Simulation summary

MgPt₂Al (space group P4/mmm, no. 123); DFT (LDA); energy of formation: -0.9 eV/atom